Formula, Space group, System, Method, Remark, Formation energy [eV per atom]
Sn2TeS6, No. 162, "isolated sheet, number of layers: 1", revTPSS, doubtful: it includes the strain energy of another functional's geometry, -0.29